Computed values

Sc3FeSi3 (C2/m) was studied in DFT-r2SCAN, where its volume equals 16.9 Å³/atom.